Simulation summary

adsorbate-free Al(111), band of the symmetric Si-C stretch of CH3 bonded to Si (one mode per cell) at the reacting site after the step SiMe3(NMe2) → SiMe3* + NMe2*, 1.1 nm² cell; rev-vdW-DF2 (remark: the product may have lower forms); mean bond distance of the stretching bonds 1.896 Å
N₂H₄/Rh(111) with 1.9 EtCp nm⁻² preadsorbed, 1.57 nm² cell; rev-vdW-DF2; net charge of the adsorbed species by Bader analysis 0.16 e; adsorbate-induced work function change 0.00 eV; harmonic ν_max of the adsorbate 3379 cm^-1
clean, dimerized Si₀.₅Ge₀.₅(100) with p(2x2) dimer buckling, O atom (bonded to H and C, and to Si of the surface) of intact adsorbed iPrOH, coverage 0.82 per nm²; r2SCAN on r2SCAN+rVV10 geometries (remark: one random arrangement of the alloy); Bader effective charge of oxygen in the ground state -1.28 e; atoms-in-molecules (AIM) charge on O with the core vacancy present and its charge counted -1.06 e; adsorbate's uptake of Bader electrons in response to core ionisation (overstates the charge transfer) 0.24
isolated slab with 6 metal-atom layers built from bulk ferroelectric Pca21 ZrO₂ in the (010) orientation, polar axis c, 2×1 cell, bare, doped with 1 Si for Zr per 54 Å² cell, dopants in the outermost cation layer; LDA on r2SCAN+rVV10 geometries (remark: not checked against measurements); solution energy with α-cristobalite consumed and monoclinic ZrO₂ released -0.225 eV per Si; change in vacuum-level offset upon doping (face nearer the dopants minus far face) -0.11 eV
amorphous In-Ga-Zn oxide (In:Ga:Zn = 1:3:6), Zn atom (bonded to 4 O; 2.96 Å from the defect) at interstitial H (charge -1; as a hydroxyl; nearest metals Ga at 2.3 Å, Zn at 2.3 Å, Zn at 2.6 Å, Zn at 2.7 Å and Zn at 2.8 Å); HSE06 on r2SCAN geometries (remark: such values missed their lab check; a learned potential made the glass; metals trap two of the electrons, and in HSE06 such forms are almost never as stable as charge +1; the sign means little, as η is near 1); C_Q (e²qQ/h) of ⁶⁷Zn -15.3 MHz
HfO₂ (polar orthorhombic Pca2₁) doped with Y on 6.25% of the cation sublattice and charge-balanced by vacancies on 1.56% of O sites, (111) film at -2% biaxial strain, one quasi-random Hf30Y2O63 cell, uniform polarization reversal with the polar and spacer layers swapping roles; r2SCAN+rVV10 (remark: this method missed its lab check; real films switch at far lower fields); intrinsic coercive field from the maximum slope of the switching path, forward 12.0 MV/cm; intrinsic coercive field from max. dE/dP along the path, backward switching 10.6 MV/cm
non-crystalline In–Ga–Zn oxide with [In]:[Ga]:[Zn] = 2:1:2, Ga atom (neighbours O at 1.81, 1.83 and 1.91 Å; H at 1.52 Å; nearest metal In at 3.01 Å; 1.52 Å from the defect) at an O vacancy with one H 3.5 Å away (charge -1; as H on metal; the missing O was bonded to 1 In, 1 Ga and 1 Zn; the metals nearest to the vacant site are Zn at 1.7 Å, In at 1.9 Å, In at 2.4 Å, Zn at 3.3 Å and In at 3.4 Å); HSE06 on r2SCAN geometries (remark: such values missed their lab check; a learned potential made the glass; it may ionize in a larger cell; metals trap two of the electrons, and in HSE06 such forms are almost never as stable as charge +1; the sign means little, as η is near 1); ⁷¹Ga QCC (C_Q) 25.7 MHz; asymmetry ηQ of the quadrupole coupling tensor 0.95
4-layer GaSe with AbbA CaaC AccA CaaC stacking, sites lettered from the bottom, anions in capitals; rev-vdW-DF2 (remark: not checked against measurements); calculated E_gap 1.0 eV
α-cristobalite SiO2(101) with 4.9 NH2 per nm², etch step (*O)2SiF2 + HF(g) → (*O)SiF3 + *OH (HF breaking the Si-O back bond, with a neighbouring group of the surface as the proton's relay; once the site has reacted with 1 HF), 1.63 nm² cell; transition-state theory on rev-vdW-DF2//r2SCAN+rVV10 (remark: r2SCAN+rVV10 missed its lab check on barriers; the surface is metastable, as it has a lower form); log₁₀[r(1 Torr, 25 °C)/s⁻¹] for reaction from the gas phase (r per free site) 1.1; log₁₀[r(1 Torr, 250 °C)/s⁻¹] for reaction from the gas phase (r per free site) 1.3; log₁₀[r(1 Torr, 600 °C)/s⁻¹] for reaction from the gas phase (r per free site) 1.5; common logarithm of the rate coefficient in s⁻¹ for crossing the barrier from the adsorbed state at 25 °C 1.2; common logarithm of the rate coefficient in s⁻¹ for crossing the barrier from the adsorbed state at 250 °C 5.6; common logarithm of the rate coefficient in s⁻¹ for crossing the barrier from the adsorbed state at 600 °C 8.0
bilayer of GaSe-type Ga2SSe (S-Ga-Ga-Se from the bottom) on HfS2 midway between AbC AbbA and AbC BccB stacking, sites lettered from the bottom, anions in capitals, strained to a common lattice; rev-vdW-DF2 (remark: not checked against measurements); Δφ (electrostatic potential in vacuum, above minus below) 275.9 mV
amorphous Ga-Zn-O with Ga:Zn = 2:1, Ga atom (bonded to 4 O; 3.23 Å from the defect) at an O vacancy holding two H (charge 0; as two H on metals; the missing O was bonded to 2 Ga and 2 Zn; nearest metals Zn at 1.7 Å, Ga at 2.0 Å, Ga at 2.2 Å, Zn at 2.4 Å and Zn at 3.5 Å); DFT (r2SCAN) (remark: such values missed their lab check; a learned potential made the glass); ⁷¹Ga QCC (C_Q) 11.4 MHz; asymmetry ηQ of the quadrupole coupling tensor 0.17
Al(CH₃)₂Cl(ads) → Al(CH₃)₂(ads) + Cl(ads) over Cp-precovered (3.7 per nm²) Al/Ni-terminated NiAl(110), 1.64 nm² cell; RPBE//rev-vdW-DF2 (remark: only an estimate, as no saddle converged; it binds differently on the clean surface; the clean surface's cell may differ in width); change in transition-state energy from the clean surface, with both energies relative to the gas 0.72 eV
zincblende InP [F4̄3m, no. 216], manganese-on-indium substitution (Mn_In), in its lowest form at each charge; hybrid DFT (HSE06); ΔE^f (q = -1, EF = Ev, hydrostatic, ΔV/V0 = -1.5%) -40 meV; ΔE^f (q = -1, EF = Ev, hydrostatic, ΔV/V0 = +1.5%) 36 meV; ΔEf at -2% biaxial strain in the (001) plane, lowest-energy defect orientation, q = -1, EF = E_VBM -131 meV; ΔEf at +2% biaxial strain in the (001) plane, lowest-energy defect orientation, q = -1, EF = E_VBM -88 meV; formation energy at -1% strain under [110] uniaxial stress relative to the unstrained crystal, charge state -1, energetically most favourable orientation, Fermi level at the valence band maximum -64 meV; formation energy at +1% strain under [110] uniaxial stress relative to the unstrained crystal, charge state -1, energetically most favourable orientation, Fermi level at the valence band maximum -22 meV
monoclinic HfO₂, complex of a native oxygen interstitial and a tungsten-on-hafnium substitution (Oᵢ–W_Hf), charge +1, spin 1/2, about C1 symmetry, nucleus: Hf with 7 O at 2.05 to 2.27 Å, 3.05 Å from the atom with the most spin; DD-PBE0 on HSE06 geometries (remark: this charge is never the stable one); net unpaired spin inside the atomic Voronoi polyhedron -0.009 electrons
bare W(110) substrate, ordered monolayer of the carboxylic acid C7HF5O2 (R-COOH → RCOO* + ½ H2, R = pentafluorophenyl), 3.54 molecules per nm², 2 per cell; optB88-vdW on rev-vdW-DF2 geometries (remark: this kind of calculation missed its lab check; such changes were mostly too negative; noisy by about 0.05 eV; a carboxylate has bent over, and binds through its carbon too); ΔWF upon coating 0.00 eV
the reaction SiH2I2* → SiHI2* + H* on Si-terminated NbSi2(10-12); rev-vdW-DF2 (remark: this method missed its lab check; the barrier may be far too high, as the top wasn't joined to the reactant; it probably has a faster way to split; no saddle, as the path falls straight to the products; further bonds break past the saddle); barrier along the proposed path, relative to the gas-phase reactant -1.12 eV
tetragonal SrTiO₃(001) with SrO termination, initially bare, after uptake of 7.4 HBr/nm², 1.21 nm² cell; r2SCAN+rVV10 (remark: a rebuilt layer, which a real surface needn't reach; from a provisional projection); mean ICOHP of the intact back bonds to Sr, Ti before the modification (surface O bonded to 1 H of the added atoms) -2.38 eV; mean ICOHP of the intact back bonds to Sr, Ti after the modification (surface O bonded to 1 H of the added atoms) -1.70 eV
heavily doped AlSb (F-43m) with 3.12% substitution of Al by Zn ([Zn] = 5.4×10²⁰ cm⁻³), periodic array of neutral dopants, at the undoped r2SCAN+rVV10 lattice, no spin-orbit coupling; TASK on r2SCAN geometries (remark: not checked against measurements); rms hole–defect scattering matrix element of the dopant multiplied by supercell volume Ω, for q = 0.51 Å⁻¹ at 0.21 eV from the valence band maximum 71 eV Å³
amorphous In-Ga-Zn oxide (In:Ga:Zn = 1:2:1), O atom (bonded to 2 Ga and 1 Zn; 3.71 Å from the defect) at interstitial H (charge +1; as a hydroxyl; nearest metals Ga at 2.3 Å, Ga at 2.6 Å, In at 2.7 Å, Ga at 2.8 Å and In at 3.0 Å); DFT (r2SCAN) (remark: such values missed their lab check; a learned potential made the glass); ¹⁷O NMR quadrupolar coupling parameter C_Q 5.34 MHz; asymmetry ηQ of the quadrupole coupling tensor 0.81
amorphous W48Si12C40, melt-quenched; r2SCAN on PBEsol geometries (remark: some light atoms bonded to each other; a learned potential made the glass); approximate W contribution to the projected density of states at the Fermi level 88 %; approximate Si contribution to the projected density of states at the Fermi level 3 %; approximate C contribution to the projected density of states at the Fermi level 10 %
adsorbate-free Mo(110), band of the Mo-F stretch of F bonded to Mo and W (one mode per cell) at the reacting site before the step WF4* → WF3* + F* (earlier: WF6 dissociates at its bond to F, then the fragment gives F to the face), 1.1 nm² cell; rev-vdW-DF2; mean bond distance of the stretching bonds 2.165 Å
InF3(01-12), ligand transfer F* + AlCl(CH3)2 → Cl* + AlF(CH3)2, which hands Cl to a top In atom (originally bonded to 6 F; already with 2 Cl in place of as many F), 1.17 nm² cell; ωB97M-V//r2SCAN+rVV10 (remark: r2SCAN+rVV10 missed its lab check on barriers; no saddle was found; the ligand ends on another atom); intrinsic activation energy (relative to the adsorbed reactant) 2.06 eV
hexagonal SiC [P6₃mc, no. 186], He interstitial at an a-type TED, 4H polytype, Burgers vector 1/3⟨11-20⟩, line along [0001], glide plane (1-100), lowest core structure found, one defect per 10.1 Å of line; HSE06 on r2SCAN geometries (remark: the same calculation in r2SCAN missed its lab check in Si; may not be converged with the cell's size; a better reconstructed core would probably bind less); segregation energy to the dislocation with EF at VBM + 0.97 eV, sign chosen so that positive means attraction 1.51 eV; segregation energy to the dislocation with EF at VBM + 1.89 eV, sign chosen so that positive means attraction 1.55 eV
amorphous In-Ga-O with In:Ga = 1:2, In atom (bonded to 5 O; 3.81 Å from the defect) at an O vacancy with one H 3.6 Å away (charge -1; as H on metal; the missing O was bonded to 1 In and 2 Ga; the metals nearest to the vacant site are In at 1.5 Å, Ga at 1.7 Å, In at 2.5 Å, Ga at 3.0 Å and Ga at 3.3 Å); HSE06 on r2SCAN geometries (remark: such values missed their lab check, which had only other elements; a learned potential made the glass; metals trap two of the electrons, and in HSE06 such forms are almost never as stable as charge +1; the sign means little, as η is near 1); ¹¹⁵In quadrupolar coupling constant C_Q -186 MHz